{"formula": "trigonal Ge3Si", "sg": "P3m1, #156", "case": "biaxial ε_∥ = -2%, (0001) plane", "xc": "DFT (PBEsol)", "volume [Å³/atom]": 21.2}
{"formula": "tetragonal AgBaSeF", "sg": "P4/nmm, #129", "case": "under uniaxial strain of +1% in the [100] direction", "xc": "DFT (PBEsol)", "volume [Å³/atom]": 21.5}